Relaxed structures from a DFT study of interstitial Li at the I3 (T2) stacking fault on (0001) in Ge (P63/mmc)

They can include metastable forms, forms that only their symmetry keeps from distorting, and reference structures, such as a clean host or a free molecule. Many lattices were held, and may come from another functional. Learned potentials proposed many of the starting structures, and made any amorphous part.

A periodic cell with the fault and a point defect at one site (192 Ge and 1 Li atoms, charge +1), relaxed in r2SCAN:
193
Lattice="11.9986 -6.9274 0 0 13.8548 0 0 0 26.3789" pbc="T T T"
Ge 9.999 -3.472 0.022
Ge 4 -0.008 0.022
Ge 7.999 -0.008 0.022
Ge 2 3.456 0.022
Ge 5.999 3.455 0.024
Ge 9.999 3.456 0.022
Ge 0 6.919 0.024
Ge 3.999 6.92 0.022
Ge 7.999 6.919 0.022
Ge 2 10.383 0.022
Ge 5.999 10.383 0.025
Ge -0.001 13.847 0.025
Ge 9.999 -3.471 2.493
Ge 4 -0.007 2.493
Ge 7.999 -0.007 2.493
Ge 2 3.456 2.493
Ge 5.999 3.456 2.495
Ge 9.999 3.456 2.493
Ge 0 6.92 2.495
Ge 3.999 6.92 2.493
Ge 7.999 6.92 2.493
Ge 2 10.384 2.493
Ge 5.999 10.384 2.495
Ge -0.001 13.848 2.496
Ge 7.999 -2.317 3.321
Ge 11.997 -2.317 3.321
Ge 1.999 1.147 3.321
Ge 5.998 1.146 3.322
Ge 9.997 1.147 3.321
Ge 3.998 4.611 3.321
Ge 7.998 4.61 3.321
Ge 11.997 4.61 3.321
Ge 1.999 8.075 3.322
Ge 5.998 8.074 3.322
Ge 9.997 8.075 3.322
Ge 3.998 11.538 3.321
Ge 7.998 -2.316 5.792
Ge 11.997 -2.316 5.792
Ge 1.999 1.148 5.792
Ge 5.998 1.148 5.794
Ge 9.998 1.148 5.792
Ge 3.998 4.612 5.792
Ge 7.998 4.611 5.792
Ge 11.997 4.611 5.792
Ge 1.999 8.075 5.794
Ge 5.998 8.075 5.792
Ge 9.997 8.075 5.794
Ge 3.999 11.539 5.792
Ge 9.999 -3.469 6.622
Ge 3.999 -0.006 6.622
Ge 7.999 -0.007 6.62
Ge 1.999 3.458 6.618
Ge 5.999 3.458 6.621
Ge 9.999 3.457 6.621
Ge 0 6.921 6.621
Ge 4 6.921 6.621
Ge 7.998 6.921 6.62
Ge 2 10.386 6.62
Ge 5.999 10.385 6.62
Ge 0 13.849 6.621
Ge 9.996 -3.468 9.095
Ge 3.998 -0.009 9.095
Ge 8.002 -0.008 9.092
Ge 11.995 -0.006 9.095
Ge 1.999 3.458 9.091
Ge 6 3.459 9.096
Ge 9.998 3.458 9.094
Ge 4.002 6.922 9.095
Ge 7.995 6.919 9.092
Ge 1.999 10.389 9.092
Ge 5.999 10.385 9.093
Ge 0 13.846 9.095
Ge 7.996 -2.316 9.921
Ge 5.999 1.147 9.91
Ge 9.997 1.149 9.921
Ge 1.998 1.151 9.917
Ge 0.001 4.61 9.917
Ge 3.996 4.61 9.917
Ge 7.999 4.612 9.921
Ge 11.997 4.61 9.921
Ge 1.998 8.077 9.909
Ge 5.999 8.077 9.921
Ge 9.996 8.075 9.91
Ge 3.999 11.538 9.921
Ge 8.001 -2.316 12.372
Ge 11.99 -2.309 12.372
Ge 2 1.138 12.372
Ge 6.04 1.126 12.36
Ge 10.002 1.148 12.372
Ge 4.009 4.618 12.372
Ge 7.998 4.612 12.372
Ge 1.999 8.123 12.359
Ge 5.997 8.076 12.372
Ge 9.96 8.054 12.36
Ge 0 11.543 12.372
Ge 4 11.543 12.372
Ge 11.952 -4.65 13.186
Ge 6.001 -1.171 13.211
Ge 9.993 -1.157 13.211
Ge 4.045 2.276 13.186
Ge 8.009 2.307 13.21
Ge 11.989 2.311 13.21
Ge 2 5.822 13.186
Ge 6.005 5.771 13.211
Ge 9.997 5.756 13.21
Ge 4.007 9.238 13.21
Ge 7.988 9.234 13.21
Ge 1.999 12.687 13.211
Li 2.001 3.463 14.452
Ge 11.952 -4.651 15.709
Ge 6.001 -1.171 15.686
Ge 9.993 -1.157 15.684
Ge 4.046 2.276 15.709
Ge 8.01 2.308 15.685
Ge 11.989 2.311 15.685
Ge 1.999 5.822 15.71
Ge 6.005 5.771 15.685
Ge 9.997 5.756 15.685
Ge 4.007 9.238 15.685
Ge 7.988 9.234 15.685
Ge 1.999 12.688 15.684
Ge 8.002 -2.316 16.523
Ge 11.99 -2.309 16.523
Ge 2.001 1.139 16.522
Ge 6.041 1.127 16.535
Ge 10.002 1.149 16.523
Ge 4.009 4.619 16.523
Ge 7.998 4.612 16.523
Ge 2 8.124 16.536
Ge 5.997 8.076 16.524
Ge 9.959 8.054 16.536
Ge 0 11.543 16.524
Ge 4 11.543 16.523
Ge 7.996 -2.316 18.974
Ge 6 1.147 18.986
Ge 9.996 1.149 18.974
Ge 1.998 1.151 18.978
Ge 0.001 4.61 18.979
Ge 3.995 4.61 18.979
Ge 7.999 4.612 18.974
Ge 11.996 4.611 18.975
Ge 1.999 8.077 18.986
Ge 5.998 8.077 18.975
Ge 9.996 8.074 18.986
Ge 3.998 11.538 18.974
Ge 9.996 -3.468 19.8
Ge 3.998 -0.009 19.8
Ge 8.002 -0.008 19.804
Ge 11.995 -0.005 19.8
Ge 1.999 3.457 19.805
Ge 6 3.46 19.8
Ge 9.998 3.457 19.802
Ge 4.002 6.922 19.801
Ge 7.995 6.919 19.804
Ge 1.999 10.389 19.804
Ge 5.999 10.385 19.802
Ge 0 13.846 19.8
Ge 9.999 -3.47 22.275
Ge 3.999 -0.006 22.275
Ge 8 -0.007 22.276
Ge 2 3.457 22.278
Ge 5.999 3.457 22.274
Ge 9.999 3.457 22.275
Ge 0 6.92 22.274
Ge 4 6.92 22.275
Ge 7.998 6.921 22.277
Ge 2 10.385 22.277
Ge 5.999 10.384 22.275
Ge 0.001 13.848 22.275
Ge 7.998 -2.317 23.103
Ge 11.997 -2.316 23.104
Ge 1.999 1.146 23.104
Ge 5.998 1.147 23.102
Ge 9.998 1.147 23.103
Ge 3.999 4.611 23.104
Ge 7.998 4.61 23.104
Ge 11.997 4.611 23.104
Ge 1.999 8.075 23.102
Ge 5.998 8.075 23.104
Ge 9.998 8.075 23.102
Ge 3.999 11.539 23.103
Ge 7.998 -2.318 25.574
Ge 1.998 1.145 25.575
Ge 5.998 1.147 25.573
Ge 9.998 1.146 25.574
Ge -0.001 4.61 25.575
Ge 3.999 4.61 25.575
Ge 7.997 4.609 25.574
Ge 1.998 8.073 25.573
Ge 5.998 8.074 25.575
Ge 9.998 8.073 25.574
Ge -0.001 11.538 25.575
Ge 3.999 11.537 25.574

A periodic cell with the fault and a point defect at one site (192 Ge and 1 Li atoms, charge +1), relaxed in r2SCAN:
193
Lattice="11.9986 -6.9274 0 0 13.8548 0 0 0 26.3789" pbc="T T T"
Ge 9.989 -3.467 0.022
Ge 4 -0.054 -0.001
Ge 8.006 -0.003 0.023
Ge 11.997 0.012 0.025
Ge 1.953 3.491 -0.001
Ge 6.047 3.491 0
Ge 10.01 3.461 0.022
Ge 4 6.935 0.023
Ge 8.002 6.938 0.022
Ge 11.993 6.924 0.026
Ge 1.992 10.384 0.023
Ge 6.008 10.384 0.025
Li 3.999 2.31 1.261
Ge 9.988 -3.467 2.492
Ge 4 -0.054 2.516
Ge 8.006 -0.003 2.491
Ge 11.997 0.011 2.494
Ge 1.953 3.492 2.516
Ge 6.047 3.492 2.516
Ge 10.01 3.461 2.492
Ge 4 6.935 2.49
Ge 8.002 6.938 2.491
Ge 11.993 6.924 2.494
Ge 1.992 10.384 2.492
Ge 6.008 10.384 2.494
Ge 10 -5.771 3.335
Ge 7.996 -2.308 3.335
Ge 11.958 -2.287 3.347
Ge 1.991 1.15 3.334
Ge 6.009 1.149 3.333
Ge 9.996 1.157 3.334
Ge 3.999 4.63 3.333
Ge 8.038 4.641 3.347
Ge 1.999 8.079 3.335
Ge 6 8.078 3.334
Ge 0.002 11.545 3.335
Ge 3.998 11.5 3.347
Ge 9.999 -5.772 5.805
Ge 7.998 -2.31 5.805
Ge 11.995 -2.308 5.816
Ge 2.001 1.155 5.807
Ge 5.998 1.155 5.807
Ge 9.998 1.155 5.804
Ge 3.999 4.617 5.807
Ge 8.002 4.62 5.816
Ge 1.999 8.081 5.805
Ge 6 8.081 5.804
Ge 0.001 11.545 5.805
Ge 3.999 11.542 5.816
Ge 6.003 -3.466 6.637
Ge 9.996 -3.465 6.638
Ge 0 0 6.633
Ge 4.001 0 6.635
Ge 8.001 -0.001 6.633
Ge 2.001 3.464 6.635
Ge 6 3.464 6.634
Ge 10.003 3.463 6.638
Ge 0 6.931 6.637
Ge 4 6.929 6.634
Ge 8 6.931 6.638
Ge 1.998 10.389 6.638
Ge 9.996 -3.465 9.111
Ge -0.001 -0.001 9.107
Ge 3.998 -0.001 9.109
Ge 7.997 0 9.108
Ge 11.997 0 9.11
Ge 1.998 3.463 9.11
Ge 5.998 3.463 9.109
Ge 9.999 3.463 9.111
Ge 3.998 6.926 9.108
Ge 7.998 6.927 9.111
Ge 1.998 10.389 9.111
Ge 5.999 10.389 9.11
Ge 7.996 -2.31 9.934
Ge 11.996 -2.31 9.933
Ge 1.998 1.153 9.933
Ge 5.997 1.153 9.933
Ge 9.996 1.153 9.934
Ge 3.997 4.617 9.933
Ge 7.998 4.617 9.933
Ge 11.997 4.618 9.934
Ge 1.998 8.08 9.934
Ge 5.997 8.08 9.934
Ge 9.998 8.08 9.934
Ge 3.998 11.543 9.933
Ge 9.999 -5.773 12.386
Ge 3.999 -2.309 12.385
Ge 7.999 -2.309 12.386
Ge 1.999 1.154 12.385
Ge 5.999 1.155 12.385
Ge 9.998 1.154 12.385
Ge 0 4.618 12.385
Ge 3.999 4.618 12.385
Ge 7.998 4.618 12.385
Ge 2 8.082 12.386
Ge 5.999 8.082 12.386
Ge 0 11.546 12.386
Ge 7.998 -4.619 13.209
Ge 1.999 -1.155 13.209
Ge 5.998 -1.155 13.209
Ge 9.998 -1.155 13.21
Ge -0.001 2.309 13.209
Ge 3.998 2.308 13.209
Ge 7.998 2.308 13.209
Ge 1.999 5.772 13.209
Ge 5.998 5.772 13.21
Ge 9.997 5.772 13.21
Ge -0.001 9.236 13.209
Ge 3.998 9.236 13.21
Ge 7.998 -4.619 15.686
Ge 1.999 -1.155 15.686
Ge 5.998 -1.155 15.686
Ge 9.998 -1.155 15.686
Ge -0.001 2.309 15.686
Ge 3.999 2.309 15.686
Ge 7.998 2.309 15.686
Ge 1.999 5.772 15.686
Ge 5.998 5.772 15.686
Ge 9.998 5.772 15.686
Ge -0.001 9.236 15.686
Ge 3.999 9.236 15.686
Ge 9.999 -5.773 16.51
Ge 3.999 -2.309 16.51
Ge 7.999 -2.309 16.51
Ge 2 1.155 16.511
Ge 5.999 1.155 16.51
Ge 9.998 1.155 16.51
Ge 0 4.618 16.51
Ge 3.999 4.618 16.51
Ge 7.999 4.618 16.51
Ge 2 8.082 16.51
Ge 5.999 8.082 16.51
Ge 0 11.546 16.51
Ge 9.999 -5.773 18.962
Ge 7.998 -2.309 18.962
Ge 1.999 1.154 18.963
Ge 5.999 1.154 18.963
Ge 9.997 1.154 18.962
Ge -0.001 4.618 18.962
Ge 3.999 4.618 18.963
Ge 7.999 4.618 18.963
Ge 2 8.081 18.962
Ge 5.998 8.081 18.962
Ge 0 11.546 18.962
Ge 3.999 11.544 18.963
Ge 6 -3.464 19.785
Ge 9.998 -3.464 19.785
Ge 0.001 0 19.787
Ge 4 0 19.786
Ge 7.999 0 19.788
Ge 2 3.464 19.786
Ge 6 3.464 19.786
Ge 10 3.463 19.785
Ge 0 6.928 19.784
Ge 4 6.927 19.788
Ge 8 6.928 19.785
Ge 1.999 10.39 19.785
Ge 6.003 -3.465 22.258
Ge 9.997 -3.464 22.258
Ge 0.001 0 22.262
Ge 4.001 0 22.261
Ge 8.002 0 22.262
Ge 2.001 3.465 22.261
Ge 6.001 3.464 22.26
Ge 10.004 3.463 22.258
Ge 0.001 6.932 22.257
Ge 4.001 6.93 22.262
Ge 8.002 6.932 22.258
Ge 1.998 10.39 22.258
Ge 10 -5.772 23.091
Ge 7.999 -2.309 23.091
Ge 11.996 -2.307 23.079
Ge 2.002 1.156 23.087
Ge 5.999 1.155 23.088
Ge 10 1.156 23.091
Ge 4 4.617 23.087
Ge 8.003 4.62 23.078
Ge 2 8.082 23.091
Ge 6.001 8.082 23.091
Ge 0.002 11.546 23.091
Ge 4 11.542 23.079
Ge 11.958 -2.286 25.547
Ge 8.038 4.641 25.547
Ge 4 11.5 25.548
Ge 10.001 -5.771 25.56
Ge 7.996 -2.309 25.56
Ge 1.989 1.149 25.561
Ge 6.008 1.149 25.562
Ge 9.997 1.156 25.56
Ge 3.999 4.629 25.561
Ge 1.998 8.079 25.56
Ge 6 8.079 25.56
Ge 0.003 11.547 25.561

A periodic cell with the fault and a point defect at one site (192 Ge and 1 Li atoms, charge +1), relaxed in r2SCAN:
193
Lattice="11.9986 -6.9274 0 0 13.8548 0 0 0 26.3789" pbc="T T T"
Ge 11.952 -6.893 0
Ge 6.007 -3.46 0.026
Ge 9.997 -3.446 0.023
Ge 4.048 0.034 0
Ge 8.01 0.004 0.022
Ge 11.99 0 0.025
Ge 2 3.478 0.023
Ge 6.002 3.483 0.024
Ge 9.993 3.467 0.023
Ge 4.008 6.928 0.022
Ge 7.989 6.931 0.022
Ge 2 10.347 0.001
Li 2.005 -1.135 1.277
Ge 11.95 -6.892 2.517
Ge 6.006 -3.46 2.493
Ge 9.997 -3.445 2.492
Ge 4.05 0.036 2.518
Ge 8.011 0.004 2.491
Ge 11.991 0 2.494
Ge 2 3.478 2.491
Ge 6.002 3.483 2.494
Ge 9.992 3.467 2.49
Ge 4.009 6.927 2.491
Ge 7.989 6.931 2.491
Ge 2 10.344 2.516
Ge 9.957 -5.742 3.348
Ge 4.009 -2.307 3.334
Ge 7.997 -2.3 3.335
Ge 11.997 -2.306 3.335
Ge 1.999 1.173 3.334
Ge 6.041 1.185 3.348
Ge 10.001 1.163 3.334
Ge 3.999 4.623 3.334
Ge 8.001 4.628 3.335
Ge 11.988 4.619 3.333
Ge 2 8.043 3.347
Ge 5.996 8.089 3.335
Ge 9.995 -5.765 5.817
Ge 3.998 -2.302 5.808
Ge 7.999 -2.301 5.805
Ge 11.997 -2.304 5.805
Ge 2 1.16 5.808
Ge 6.002 1.162 5.817
Ge 9.999 1.161 5.804
Ge 4 4.624 5.805
Ge 7.999 4.626 5.805
Ge 2 8.085 5.816
Ge 5.998 8.088 5.805
Ge 0.001 11.552 5.807
Ge 6.001 -3.457 6.633
Ge 9.999 -3.453 6.639
Ge 0 0.007 6.634
Ge 4 0.007 6.635
Ge 8.003 0.006 6.639
Ge 11.996 0.005 6.637
Ge 2 3.472 6.634
Ge 6 3.474 6.637
Ge 9.998 3.47 6.634
Ge 4.003 6.932 6.638
Ge 7.996 6.933 6.639
Ge 2 10.398 6.635
Ge 11.997 -6.922 9.109
Ge 5.998 -3.458 9.107
Ge 9.998 -3.457 9.112
Ge 3.999 0.006 9.11
Ge 7.999 0.005 9.112
Ge 11.997 0.005 9.11
Ge 1.999 3.469 9.108
Ge 5.999 3.47 9.11
Ge 9.999 3.469 9.108
Ge 3.999 6.932 9.111
Ge 7.997 6.933 9.112
Ge 1.999 10.396 9.11
Ge 9.996 -5.768 9.933
Ge 3.998 -2.304 9.932
Ge 7.997 -2.305 9.934
Ge 11.997 -2.304 9.934
Ge 1.998 1.159 9.933
Ge 5.998 1.16 9.933
Ge 9.997 1.16 9.934
Ge 3.997 4.623 9.934
Ge 7.998 4.623 9.934
Ge 11.997 4.623 9.933
Ge 1.998 8.086 9.933
Ge 5.997 8.088 9.934
Ge 9.999 -5.767 12.385
Ge 3.999 -2.304 12.385
Ge 7.998 -2.304 12.386
Ge 1.999 1.16 12.385
Ge 5.999 1.16 12.385
Ge 9.998 1.16 12.386
Ge 0 4.624 12.386
Ge 3.999 4.624 12.386
Ge 7.999 4.624 12.386
Ge 1.999 8.088 12.385
Ge 5.999 8.088 12.386
Ge 0 11.552 12.385
Ge 7.999 -4.613 13.21
Ge 1.999 -1.149 13.209
Ge 5.998 -1.149 13.209
Ge 9.997 -1.149 13.21
Ge -0.001 2.314 13.209
Ge 3.998 2.314 13.21
Ge 7.998 2.314 13.21
Ge 11.997 2.315 13.209
Ge 1.999 5.778 13.21
Ge 5.998 5.778 13.209
Ge 9.998 5.778 13.21
Ge 3.998 9.242 13.21
Ge 7.998 -4.614 15.686
Ge 1.998 -1.15 15.686
Ge 5.998 -1.15 15.686
Ge 9.997 -1.15 15.687
Ge -0.001 2.314 15.686
Ge 3.998 2.314 15.686
Ge 7.997 2.314 15.686
Ge 11.997 2.314 15.686
Ge 1.999 5.778 15.686
Ge 5.998 5.778 15.686
Ge 9.998 5.778 15.686
Ge 3.998 9.242 15.686
Ge 9.999 -5.767 16.51
Ge 3.999 -2.303 16.511
Ge 7.998 -2.304 16.51
Ge 1.999 1.16 16.511
Ge 5.998 1.159 16.51
Ge 9.998 1.16 16.51
Ge 0 4.623 16.51
Ge 3.999 4.624 16.51
Ge 7.999 4.623 16.51
Ge 1.999 8.088 16.511
Ge 5.998 8.087 16.51
Ge 0 11.551 16.511
Ge 9.996 -5.767 18.963
Ge 3.998 -2.304 18.963
Ge 7.996 -2.304 18.962
Ge 11.997 -2.305 18.962
Ge 1.998 1.16 18.963
Ge 5.998 1.159 18.962
Ge 9.997 1.161 18.962
Ge 3.997 4.623 18.962
Ge 7.998 4.623 18.962
Ge 11.997 4.623 18.963
Ge 1.998 8.086 18.963
Ge 5.997 8.087 18.962
Ge 11.997 -6.922 19.786
Ge 5.997 -3.458 19.787
Ge 9.997 -3.457 19.785
Ge 3.999 0.005 19.787
Ge 7.999 0.005 19.785
Ge 11.997 0.005 19.785
Ge 1.999 3.469 19.788
Ge 5.999 3.47 19.784
Ge 9.998 3.47 19.788
Ge 3.999 6.932 19.785
Ge 7.997 6.933 19.785
Ge 1.999 10.396 19.786
Ge 6 -3.457 22.262
Ge 9.998 -3.453 22.257
Ge 0 0.007 22.261
Ge 4 0.007 22.261
Ge 8.003 0.006 22.258
Ge 11.996 0.005 22.258
Ge 2 3.472 22.262
Ge 6 3.474 22.257
Ge 9.997 3.471 22.262
Ge 4.002 6.932 22.258
Ge 7.995 6.934 22.258
Ge 2 10.398 22.261
Ge 9.995 -5.764 23.079
Ge 3.998 -2.302 23.088
Ge 7.998 -2.302 23.09
Ge 11.997 -2.303 23.09
Ge 1.999 1.16 23.088
Ge 6.002 1.163 23.08
Ge 9.999 1.161 23.091
Ge 3.999 4.624 23.091
Ge 7.998 4.626 23.091
Ge 1.999 8.086 23.08
Ge 5.997 8.089 23.091
Ge 0 11.553 23.088
Ge 9.959 -5.743 25.548
Ge 6.038 1.185 25.548
Ge 1.998 8.045 25.549
Ge 4.009 -2.308 25.562
Ge 7.996 -2.301 25.56
Ge 11.997 -2.305 25.56
Ge 1.999 1.172 25.562
Ge 10.001 1.162 25.56
Ge 3.999 4.623 25.56
Ge 8 4.627 25.56
Ge 11.989 4.62 25.562
Ge 5.996 8.09 25.56

A periodic cell with the fault and a point defect at one site (192 Ge and 1 Li atoms, charge +1), relaxed in r2SCAN:
193
Lattice="11.9986 -6.9274 0 0 13.8548 0 0 0 26.3789" pbc="T T T"
Ge 5.999 -3.458 0.017
Ge 9.998 -3.458 0.016
Ge -0.001 0.006 0.017
Ge 3.999 0.006 0.016
Ge 7.999 0.006 0.015
Ge 1.999 3.47 0.015
Ge 5.999 3.471 0.017
Ge 9.998 3.47 0.016
Ge 0 6.934 0.018
Ge 3.999 6.934 0.016
Ge 7.998 6.934 0.016
Ge 1.999 10.397 0.015
Ge 11.996 -6.922 2.488
Ge 6.001 -3.459 2.488
Ge 9.999 -3.458 2.487
Ge 3.999 0.006 2.487
Ge 8.001 0.006 2.485
Ge 1.999 3.472 2.485
Ge 6 3.473 2.488
Ge 9.998 3.47 2.487
Ge 0 6.934 2.489
Ge 3.999 6.934 2.487
Ge 7.999 6.934 2.487
Ge 1.998 10.395 2.485
Ge 9.996 -5.767 3.317
Ge 3.998 -2.306 3.31
Ge 7.999 -2.303 3.316
Ge 11.997 -2.304 3.316
Ge 1.996 1.162 3.31
Ge 6.001 1.161 3.31
Ge 9.998 1.161 3.317
Ge 3.998 4.624 3.315
Ge 7.999 4.625 3.317
Ge 1.999 8.087 3.317
Ge 5.998 8.086 3.316
Ge -0.001 11.551 3.315
Ge 9.996 -5.767 5.788
Ge 8 -2.305 5.786
Ge 11.996 -2.303 5.787
Ge 1.984 1.169 5.781
Ge 6.013 1.168 5.781
Ge 10 1.161 5.788
Ge 3.998 4.626 5.786
Ge 8 4.625 5.788
Ge 11.996 4.622 5.786
Ge 1.999 8.085 5.788
Ge 5.999 8.085 5.787
Ge 3.998 11.534 5.781
Ge 11.995 -6.924 6.617
Ge 6.003 -3.46 6.617
Ge 10 -3.458 6.618
Ge 3.999 0.006 6.553
Ge 8.003 0.003 6.618
Ge 2 3.475 6.618
Ge 5.999 3.474 6.617
Ge 9.998 3.469 6.618
Ge 0 6.933 6.619
Ge 4 6.934 6.618
Ge 7.999 6.933 6.619
Ge 1.995 10.395 6.618
Ge 3.999 0.005 9.014
Ge 6.01 -3.464 9.091
Ge 10 -3.46 9.091
Ge 8.008 -0.002 9.092
Ge 2 3.482 9.091
Ge 5.997 3.482 9.091
Ge 9.997 3.468 9.091
Ge -0.001 6.933 9.092
Ge 3.999 6.934 9.091
Ge 7.998 6.932 9.092
Ge 11.987 6.925 9.091
Ge 1.988 10.391 9.091
Ge 9.994 -5.766 9.923
Ge 8.002 -2.307 9.924
Ge 11.993 -2.303 9.923
Ge 1.98 1.17 9.912
Ge 6.016 1.17 9.912
Ge 10 1.162 9.923
Ge 3.998 4.628 9.924
Ge 8.001 4.624 9.923
Ge 11.993 4.62 9.924
Ge 1.999 8.083 9.923
Ge 5.997 8.083 9.923
Ge 3.999 11.529 9.912
Li 4 0.001 11.556
Ge 8.009 -2.309 12.373
Ge 11.995 -2.289 12.374
Ge 1.93 1.2 12.407
Ge 6.069 1.2 12.407
Ge 10.014 1.155 12.374
Ge 3.999 4.634 12.373
Ge 8.002 4.638 12.373
Ge 11.99 4.618 12.373
Ge 1.988 8.076 12.373
Ge 6.011 8.077 12.374
Ge 9.984 8.082 12.373
Ge 4 11.469 12.407
Ge 7.995 -4.614 13.217
Ge 11.942 -4.581 13.237
Ge 6.015 -1.16 13.224
Ge 9.996 -1.146 13.217
Ge 3.998 2.333 13.224
Ge 8.054 2.346 13.237
Ge 1.997 5.774 13.217
Ge 6 5.774 13.217
Ge 10 5.781 13.217
Ge 0.004 9.242 13.217
Ge 3.999 9.176 13.238
Ge 1.983 12.695 13.224
Ge 7.997 -4.613 15.692
Ge 11.993 -4.611 15.71
Ge 1.998 -1.149 15.701
Ge 5.999 -1.15 15.701
Ge 9.998 -1.148 15.693
Ge 3.999 2.315 15.701
Ge 8.003 2.317 15.71
Ge 1.998 5.777 15.693
Ge 5.999 5.777 15.692
Ge 9.998 5.779 15.692
Ge 0 9.241 15.692
Ge 3.999 9.236 15.71
Ge 9.994 -5.769 16.524
Ge 3.999 -2.304 16.521
Ge 8.002 -2.305 16.52
Ge 1.999 1.161 16.521
Ge 6 1.16 16.521
Ge 10.003 1.159 16.524
Ge -0.001 4.629 16.524
Ge 3.999 4.627 16.52
Ge 8 4.629 16.524
Ge 11.996 4.622 16.519
Ge 1.996 8.084 16.524
Ge 6.003 8.084 16.524
Ge 9.996 -5.768 18.975
Ge 3.998 -2.305 18.974
Ge 7.997 -2.304 18.972
Ge 11.996 -2.303 18.975
Ge 1.997 1.16 18.974
Ge 5.998 1.16 18.973
Ge 9.999 1.16 18.975
Ge 3.998 4.623 18.972
Ge 7.998 4.625 18.975
Ge 11.997 4.623 18.972
Ge 1.997 8.086 18.975
Ge 5.999 8.085 18.975
Ge 11.997 -6.922 19.796
Ge 5.999 -3.459 19.796
Ge 9.997 -3.458 19.797
Ge 3.998 0.006 19.795
Ge 7.999 0.005 19.797
Ge 1.999 3.47 19.797
Ge 5.999 3.47 19.797
Ge 9.998 3.47 19.797
Ge -0.001 6.933 19.8
Ge 3.998 6.933 19.797
Ge 7.998 6.933 19.801
Ge 1.998 10.396 19.797
Ge 5.999 -3.457 22.269
Ge 9.998 -3.457 22.27
Ge 0 0.006 22.269
Ge 3.999 0.007 22.269
Ge 7.999 0.007 22.27
Ge 1.999 3.47 22.27
Ge 5.999 3.47 22.269
Ge 9.999 3.471 22.27
Ge 0 6.934 22.272
Ge 3.999 6.934 22.27
Ge 7.999 6.934 22.272
Ge 1.999 10.398 22.27
Ge 9.998 -5.766 23.098
Ge 3.998 -2.303 23.097
Ge 7.997 -2.303 23.097
Ge 11.997 -2.303 23.098
Ge 1.998 1.16 23.097
Ge 5.998 1.16 23.097
Ge 9.997 1.161 23.098
Ge 3.998 4.624 23.097
Ge 7.998 4.624 23.098
Ge 11.997 4.624 23.097
Ge 1.999 8.088 23.098
Ge 5.998 8.088 23.098
Ge 9.997 -5.767 25.568
Ge 3.998 -2.304 25.568
Ge 7.998 -2.304 25.568
Ge 11.997 -2.303 25.568
Ge 1.998 1.16 25.568
Ge 5.998 1.161 25.568
Ge 9.998 1.16 25.568
Ge 3.998 4.624 25.568
Ge 7.997 4.624 25.568
Ge 11.996 4.624 25.568
Ge 1.998 8.087 25.568
Ge 5.998 8.088 25.568
